Formula & Space group & System & Theory & Remark & Formation energy E_f [eV] \\
\hline
Ba4SrIn6 & P-6m2 & neutral N interstitial, 33-atom cell, from the pure elements & rMS-RPBEl & doubtful: it includes the strain energy of another functional's geometry & -0.2 \\
Ti3TaGe2Si6 & C222 & neutral Ta-on-Ti antisite (next to 4 Ge and 6 Si), 48-atom cell, from the pure elements & BEEF-vdW & doubtful: it includes the strain energy of another functional's geometry & 0.4 \\
CoNi3Cu4 & Cmm2 & neutral Co vacancy, 32-atom cell, from the pure elements & r2SCAN+rVV10 & - & 1.0 \\
Mn2Au9Ag & P4/mmm & neutral Mn-site vacancy, 24-atom cell, from the pure elements & r2SCAN meta-GGA & not the ground state & 1.1 \\
BaLaAl2Ge2 & P-3m1 & neutral Al antisite on the Ge site, 54-atom cell, from the pure elements & HSE06 hybrid DFT & doubtful: it includes the strain energy of another functional's geometry & 0.6 \\
YFe4Ni8 & C2/m & neutral Fe-site vacancy, 26-atom cell, from the pure elements & N12 & doubtful: it includes the strain energy of another functional's geometry & 1.6 \\
SrMg8Ir4 & I4/mmm & neutral Mg self-interstitial, 52-atom cell, from the pure elements & MACE-MPA-0 (machine-learned potential) & - & 2.4 \\
CrPd6In & P4/mmm & neutral In antisite on the Cr site, 32-atom cell, from the pure elements & DFT-LDA & doubtful: it includes the strain energy of another functional's geometry & -1.7 \\
Ca2FeSbO6 & P21/c & neutral Fe vacancy, 40-atom cell, from the pure elements & DFT (PBEsol) & not the ground state & 4.3 \\
Zr6IrTe2 & P31m & neutral Ir antisite on the Te site, 27-atom cell, from the pure elements & OFR2 & doubtful: it includes the strain energy of another functional's geometry & 1.1 \\
Ca2AgGa3Al4 & P-4m2 & neutral Ca self-interstitial, 30-atom cell, from the pure elements & optB88-vdW & doubtful: it includes the strain energy of another functional's geometry & 2.7 \\
YbCuSb & P6_3/mmc & neutral Cu-site vacancy, 24-atom cell, from the pure elements & MACE-MPA-0 (machine-learned potential) & - & 0.3 \\
Sn2Si5CGe6 & P1 & neutral Si self-interstitial, 28-atom cell, from the pure elements & HSE06 hybrid DFT & doubtful: it includes the strain energy of another functional's geometry & 0.6 \\
AlBN2 & R3m & neutral B antisite on the Al site, 52-atom cell, from the pure elements & PET-OMat-S (machine-learned potential) & - & 0.0 \\
distorted-rutile NbO2 & I4_1/a & neutral Nb-site vacancy (site 1 of 2), 48-atom cell, Nb-rich & PET-MAD-S 1.6 (machine-learned potential) & - & 2.8 \\
PbBrI & R-3m & neutral Cu interstitial, 24-atom cell, from the pure elements & rVV10 & - & 1.9 \\
Sc2PdAg & P4/mmm & neutral Ag-site vacancy, 32-atom cell, from the pure elements & DFT (PBEsol) & - & 1.4 \\
Sc3GaAl2N6 & P-3m1 & neutral Sc-on-Ga antisite, 48-atom cell, from the pure elements & MACE-MPA-0 (machine-learned potential) & - & -3.4 \\
ScAsS & P4/nmm & neutral S-site vacancy, 48-atom cell, from the pure elements & DFT (PBEsol) & doubtful & 3.4 \\
Ta2Nb2As5P3 & Cm & neutral As antisite on the P site (next to 3 As, 2 Nb and 1 Ta), 36-atom cell, from the pure elements & r2SCAN+SOC & doubtful: it includes the strain energy of another functional's geometry & 0.3 \\
Rb3KH4 & Pm-3m & neutral H-site vacancy (next to 6 Rb), 32-atom cell, from the pure elements & r2SCAN meta-GGA & - & 1.0 \\
LiLuNiGe & F-43m & neutral Lu vacancy, 32-atom cell, from the pure elements & DFT (PBEsol) & doubtful & 0.6 \\
Ti4V2C3N3 & P3m1 & neutral C antisite on the N site (site 2 of 3), 48-atom cell, from the pure elements & DFT (PBEsol) & doubtful: the cell may not be fully relaxed & 1.9 \\
RbNaMg2P2 & P4mm & neutral P-site vacancy (site 1 of 2), 24-atom cell, from the pure elements & HSE06 hybrid DFT & doubtful: it includes the strain energy of another functional's geometry & 3.6 \\